Calculated properties

zero-bias junction of FE Hf₀.₅Zr₀.₅O₂(001) (Pca2_1) with Ti-terminated TiN(111) on both sides, 8 cation planes thick, ordered alloy, rock-salt TiN strained to fit the film, abrupt single-domain model, polarization counted from cubic fluorite, with Hf in place of all the outermost cations at its top interface, at the bottom electrode; PBEsol on r2SCAN+rVV10 geometries (remark: the same calculation in r2SCAN+rVV10 missed its lab check; includes any change in the interface's bonding); change in the interfacial barrier EC − EF on ferroelectric switching (P away from minus toward the electrode) 0.43 eV